Formula & Case & Theory & Remark & Result \\
\hline
interstitially incorporated C close to where the Al$_2$O$_3$ film meets the 4H-SiC(0001) substrate & 4.0 Å into a-Al$_2$O$_3$ from interface 2 (C-face 4H-SiC(000-1)/Al$_2$O$_3$), coordinated by 1 Al and 2 O in charge state +2, by 5 Al in charge state -4 & DFT (r2SCAN) & one site in one model; the glass itself may hold the carrier; includes a wider rearrangement of the stack; its depth differs with its charge; the same calculation in HSE06 missed its lab check & trap energy E$_T$ − E$_V$ for the 0/-3 transition, with E$_V$ of 4H-SiC 1.91 eV \\
undercoordinated Si site (three O neighbors, one dangling bond) to which S has been added near the boundary between SiO$_2$ and the polar planes of 4H-SiC & depth 4.6 Å in a-SiO$_2$ from interface 1, on Si-face 4H-SiC (0001) & DFT (r2SCAN) & one site in one model; a lower structure may be missing; the same calculation in HSE06 missed its lab check & trap energy E$_T$ − E$_V$ for the 0/-1 transition, with E$_V$ of 4H-SiC 1.42 eV \\